{"compound": "InGaO3", "space_group": "R32", "method": "GGA-PBE", "electron effective mass [m_e]": 0.16}
{"compound": "In2AlGaSb4", "space_group": "I-4", "method": "GGA-PBEsol", "remark": "doubtful: the gap is so narrow that the bands may be inverted", "electron effective mass [m_e]": 0.02}
{"compound": "Hf2SiGeO8", "space_group": "Fmm2", "method": "GGA-PBEsol", "electron effective mass [m_e]": 0.73}
{"compound": "In3Al3SbP3As2", "space_group": "Cm", "method": "GGA-PBE", "electron effective mass [m_e]": 0.08}
{"compound": "Sc3InGa4N8", "space_group": "P1", "method": "GGA-PBEsol", "electron effective mass [m_e]": 0.25}
{"compound": "InSbSeTe2", "space_group": "R3m", "system": "nanosheet, 1L", "method": "LDA", "electron effective mass [m_e]": 0.29}
{"compound": "ZnGeO2", "space_group": "Pm", "method": "GGA-PBEsol", "electron effective mass [m_e]": 0.43}
{"compound": "Ge2SnN4", "space_group": "P2_1/m", "method": "GGA-PBEsol", "electron effective mass [m_e]": 0.17}
{"compound": "Sr2ZrPbO6", "space_group": "P4/mbm", "method": "SCAN", "electron effective mass [m_e]": 0.33}
{"compound": "Sc2Ge2SeS4", "space_group": "P3m1", "method": "LDA (VWN)", "electron effective mass [m_e]": 0.32}
{"compound": "NaLi2AgCl4", "space_group": "R3m", "method": "GGA-PBE", "electron effective mass [m_e]": 0.51}
{"compound": "SnGeSSe", "space_group": "Pm", "method": "GLLB-SC", "remark": "doubtful", "electron effective mass [m_e]": 0.47}
{"compound": "SnSi11", "space_group": "C2", "method": "r²SCAN", "remark": "doubtful", "electron effective mass [m_e]": 0.26}
{"compound": "ordered WSe1.5S0.5", "space_group": "Cm", "method": "r²SCAN+D3(BJ)", "remark": "doubtful", "electron effective mass [m_e]": 0.55}
{"compound": "ZrSnSi2SO7", "space_group": "Cm", "method": "SCAN", "electron effective mass [m_e]": 0.57}
{"compound": "AgBiOCl2", "space_group": "Cmcm", "system": "nanosheet, 2-layer slab", "method": "r²SCAN+D3(BJ)", "remark": "doubtful: the cells may differ in a second way, such as a distortion that only some of them made, so their differences needn't come from the stated change", "electron effective mass [m_e]": 0.54}
{"compound": "TiSn2S4Se2", "space_group": "Cm", "system": "nanosheet, 1L", "method": "PBE+D3(BJ)", "remark": "doubtful: the gap is so narrow that the bands may be inverted", "electron effective mass [m_e]": 0.79}
{"compound": "ScGe2SbSe5", "space_group": "P3m1", "system": "sheet, 1 layer", "method": "GGA-PBE", "electron effective mass [m_e]": 0.36}
{"compound": "ordered Mg0.5Zn0.5Cl2", "space_group": "C2/m", "system": "nanosheet, 1L", "method": "PBEsol+D3", "electron effective mass [m_e]": 1.97}
{"compound": "ordered MoS0.5Se1.5", "space_group": "P2_1/m", "method": "vdW-DF", "remark": "doubtful", "electron effective mass [m_e]": 0.59}
{"compound": "Sc2Al3InN6", "space_group": "C2/m", "method": "GGA-PBEsol", "remark": "doubtful", "electron effective mass [m_e]": 0.44}
{"compound": "ordered W0.5Mo0.5O3", "space_group": "Pm", "method": "LDA", "remark": "doubtful", "electron effective mass [m_e]": 0.70}
{"compound": "tetradymite (Bi2Te2S)", "space_group": "R-3m", "system": "nanosheet, 2-layer slab", "method": "PBE+D3(BJ)", "electron effective mass [m_e]": 0.08}
{"compound": "WMoS2Te2", "space_group": "Cm", "method": "LDA", "electron effective mass [m_e]": 0.49}
{"compound": "ScTaO4", "space_group": "I-4m2", "method": "r²SCAN", "electron effective mass [m_e]": 0.51}
{"compound": "Sc6YGaN8", "space_group": "P-1", "method": "r²SCAN", "remark": "doubtful", "electron effective mass [m_e]": 0.30}
{"compound": "AlBN2", "space_group": "Pmc2_1", "method": "PBE+D3(BJ)", "electron effective mass [m_e]": 0.70}
{"compound": "Sc4AlInN6", "space_group": "Cm", "method": "GGA-PBEsol", "electron effective mass [m_e]": 0.27}
{"compound": "BaSrZr2O6", "space_group": "I4mm", "method": "GGA-PBE", "electron effective mass [m_e]": 0.61}
{"compound": "CsLiAu2S2", "space_group": "C2/m", "method": "mBJ", "electron effective mass [m_e]": 0.45}
{"compound": "AlInGa2O6", "space_group": "Cm", "method": "GGA-PBEsol", "electron effective mass [m_e]": 0.24}
{"compound": "HfPbSi4N8", "space_group": "P1", "method": "GGA-PBEsol", "electron effective mass [m_e]": 0.43}